{"compound": "ordered In₀.₄Ga₀.₆Sb", "space_group": "I4̄m2, no. 119", "method": "PET-MAD-S 1.6+D3(BJ) (machine-learned potential)", "remark": "without LO-TO splitting", "highest phonon wavenumber at q = 0 (without LO–TO splitting) [cm-1]": 220}
{"compound": "Ti₆PdAs₂", "space_group": "P6̄2m, no. 189", "method": "PET-OMat-S (machine-learned potential)", "remark": "without LO-TO splitting", "highest phonon wavenumber at q = 0 (without LO–TO splitting) [cm-1]": 291}
{"compound": "Cu₂GeTe₃", "space_group": "Imm2, no. 44", "system": "+2% biaxial (010) strain at constant perpendicular cell length", "method": "r²SCAN", "remark": "without LO-TO splitting", "highest phonon wavenumber at q = 0 (without LO–TO splitting) [cm-1]": 210}
{"compound": "Nb₄W", "space_group": "I4/m, no. 87", "system": "+1.5% (001) biaxial strain", "method": "GGA-PBEsol", "remark": "without LO-TO splitting", "highest phonon wavenumber at q = 0 (without LO–TO splitting) [cm-1]": 222}